First-principles data

compound, space group, system, theory, calculated surface gap [eV]
Sr2P6O17, P21, "(001)-oriented surface, O termination above PO3 (out of PO4), half a plane of P, O (out of PO4) and Sr", r²SCAN, 4.65